Simulation summary

| Crystal | Space group | Functional | Result |
|---|---|---|---|
| monoclinic K3Tl2RhO6 | C2/m | DFT (r2SCAN) | conduction-band density-of-states effective mass 0.71 m0; 300 K effective density of conduction-band states N_C 1.5e+19 cm^-3; CB1–CB2 separation 1.65 eV; hole effective mass m_p* 4.3 m0; hole density-of-states effective mass 7.3 m0; valence band effective density of states N_v at 300 K 4.9e+20 cm^-3 |
| triclinic NaMo3O4(PO4)3 | P-1 | r2SCAN+U | conduction-band density-of-states effective mass 8.4 m0; 300 K effective density of conduction-band states N_C 6.1e+20 cm^-3; energy separation to the next conduction band of the same spin 0.00 eV; separation between the spin-up and spin-down conduction band minima 0.02 eV; hole effective mass m_p* 6.0 m0; hole density-of-states effective mass 4.7 m0 |